[DD-PBE0 on HSE06 geometries] wurtzite aluminum nitride, Y atom occupying an Al lattice site complexed with an Y atom occupying an Al lattice site, charge -1, spin 1/2, about Cs symmetry, nucleus: Al with 4 N at 1.79 to 1.92 Å, 3.28 Å from the atom with the most spin (remark: the isotropic part lacks core polarization): ²⁷Al isotropic hyperfine coupling constant = 10.8 MHz, ²⁷Al anisotropic hyperfine constant b (A∥ = a + 2b) = 0.48 MHz
[HSE06] alpha-Al2O3 (R-3c), C on O's site next to C on O's site, charge +1, spin 1/2, about C1 symmetry, nucleus: Al with 5 O at 1.86 to 1.98 Å and 1 C at 2.04 Å, 2.04 Å from the atom with the most spin (remark: the isotropic part lacks core polarization): ²⁷Al isotropic hyperfine coupling constant = 68.8 MHz, ²⁷Al anisotropic hyperfine constant b (A∥ = a + 2b) = 5.57 MHz